First-principles data

An ordered monolayer of the thiol C18H38S (R-SH → RS* + ½ H2, R = octadecyl) on bare CoSi2(111), ending in a Si-Co-Si trilayer (Γ = 3.28 molecules nm⁻², 2/cell) was studied in BEEF-vdW on rev-vdW-DF2 geometries (remark: this kind of calculation missed its lab check; such changes were mostly too negative), where its change in work function after coating (Δφ) equals -1.54 eV.

Within optB88-vdW on rev-vdW-DF2 geometries, an ordered monolayer of the thiol C6H6S (R-SH → RS* + H*, R = phenyl, H* on a surface anion) on pristine (0001) surface of hexagonal La2O3 (Γ = 3.74 molecules nm⁻², 2/cell) (remark: this kind of calculation missed its lab check; such changes were mostly too negative; includes a rearrangement of the surface) is found to have a vacuum level shift ΔE_vac on coating, excluding band bending of 0.16 eV.

Within BEEF-vdW on rev-vdW-DF2 geometries, an ordered monolayer of the phosphonic acid C12H27O3P (R-PO(OH)2 → RPO3H* + ½ H2, R = dodecyl) on bare WC(0001), ending in W (4.55 molecules per nm², 1 per cell) (remark: this kind of calculation missed its lab check; such changes were mostly too negative) is found to have a change in work function after coating (Δφ) of -2.77 eV.

An ordered monolayer of the phosphonic acid C18H39O3P (R-PO(OH)2 → RPO3H* + ½ H2, R = octadecyl) on clean ruthenium (0001) surface (Γ = 3.97 molecules nm⁻², 1/cell) was studied in r2SCAN+rVV10 on rev-vdW-DF2 geometries (remark: this kind of calculation missed its lab check; such changes were mostly too negative), where its change in work function after coating (Δφ) equals -2.54 eV.

An ordered monolayer of the thiol C2H6S (R-SH → RS* + H*, R = ethyl, H* on a surface anion) on uncoated rutile-phase TiO2(110) (Γ = 2.61 molecules nm⁻², 1/cell) was studied in r2SCAN+rVV10 on rev-vdW-DF2 geometries (remark: this kind of calculation missed its lab check; sensitive to the slab's thickness; such changes were mostly too negative; protons moved, so the layer isn't quite the equation's product), where its vacuum level shift ΔE_vac on coating, excluding band bending equals -1.48 eV.

An ordered monolayer of the carboxylic acid C12H24O3 (R-COOH → RCOO* + ½ H2, R = 11-hydroxyundecyl) on clean cobalt (0001) surface (Γ = 5.44 molecules nm⁻², 2/cell) was studied in optB88-vdW on rev-vdW-DF2 geometries (remark: this kind of calculation missed its lab check; such changes were mostly too negative; noisy by about 0.05 eV), where its change in work function after coating (Δφ) equals -1.07 eV.

An ordered monolayer of the carboxylic acid C13H26O2 (R-COOH → RCOO* + ½ H2, R = dodecyl) on clean TiC(100) surface (Γ = 4.29 molecules nm⁻², 2/cell) was studied in BEEF-vdW on rev-vdW-DF2 geometries (remark: this kind of calculation missed its lab check; such changes were mostly too negative), where its change in work function after coating (Δφ) equals -0.34 eV.

An ordered monolayer of the alkyne C20H38 (R-C≡CH → RCC* + ½ H2, R = octadecyl) on clean rhodium (111) surface (Γ = 4.02 molecules nm⁻², 1/cell) was studied in BEEF-vdW on rev-vdW-DF2 geometries (remark: this kind of calculation missed its lab check; such changes were mostly too negative), where its change in work function after coating (Δφ) equals -1.33 eV.

Within BEEF-vdW on rev-vdW-DF2 geometries, an ordered monolayer of the thiol C6HF5S (R-SH → RS* + ½ H2, R = pentafluorophenyl) on clean TiN(100) surface (Γ = 3.2 molecules nm⁻², 2/cell) (remark: this kind of calculation missed its lab check; such changes were mostly too negative) is found to have a change in work function after coating (Δφ) of 2.37 eV.

Within BEEF-vdW on rev-vdW-DF2 geometries, an ordered monolayer of the thiol C6H5F9S (R-SH → RS* + ½ H2, R = 1H,1H,2H,2H-perfluorohexyl) on bare NiAl(110) (2.89 molecules per nm², 1 per cell) (remark: this kind of calculation missed its lab check; such changes were mostly too negative) is found to have a change in work function after coating (Δφ) of -0.02 eV.

An ordered monolayer of the carboxylic acid C7HF5O2 (R-COOH → RCOO* + ½ H2, R = pentafluorophenyl) on clean silver (111) surface (Γ = 3.47 molecules nm⁻², 2/cell) was studied in rev-vdW-DF2 (remark: this kind of calculation missed its lab check; such changes were mostly too negative), where its change in work function after coating (Δφ) equals 1.09 eV.

An ordered monolayer of the alkyne C10H18 (R-C≡CH → RCC* + ½ H2, R = octyl) on bare Pt(111) (3.75 molecules per nm², 1 per cell) was studied in optB88-vdW on rev-vdW-DF2 geometries (remark: this kind of calculation missed its lab check; such changes were mostly too negative; noisy by about 0.05 eV), where its change in work function after coating (Δφ) equals -2.32 eV.